Simulation summary

Q: What does DFT-LDA give for monoclinic In₂GaAlN₄ (space group Cm, No. 8)?
A: The formation energy referenced to the Cm phases of Ga₃AlN₄ and In₃AlN₄ is 24.57 meV per atom.